Simulation summary

We ran LAK on r2SCAN geometries on cubic In2O3 (space group Ia-3) in which Mo replaces 3.12% of the In atoms (9.5×10²⁰ cm⁻³) (ordered neutral dopants, site CN = 6 (O neighbors), undoped-host lattice (r2SCAN), site sym. -3, w/o SOC) (remark: not checked against measurements; another form is close in energy, and other methods may prefer it; dopant states pin the Fermi level, so the carrier count is an estimate) and found that its Mo contribution to the conduction band minimum is 8.9 % and its minority-minus-majority spin splitting of the conduction band minimum (CBM) is 0.069 eV.